Computed values

When (Sc, W) co-doped anatase TiO2 (2 Sc_Ti + 1 W_Ti in 8 f.u.) (lowest-energy configuration found, relaxed to zero stress, space group P1, parent anatase axes with a ≤ b, single domain at 0 K and constant strain) is calculated with GGA-PBEsol (remark: the same calculation in r2SCAN+rVV10 missed its lab check; functionals disagree on whether it's polar; seems to include a switch that may be irreversible; the cell is polar, so this may be a frozen ferroelectric's response), the permittivity between fields of ±1 MV/cm (along a) is 86.0, the polarization induced by 1 MV/cm (along a, in the stiffer sense) is 5.41 μC/cm², the energy density stored at 1 MV/cm (along a, in the stiffer sense) is 2.38 J/cm³, the polarization induced by 1 MV/cm (along a, in the softer sense) is 9.64 μC/cm² and the energy density stored at 1 MV/cm (along a, in the softer sense) is 2.60 J/cm³.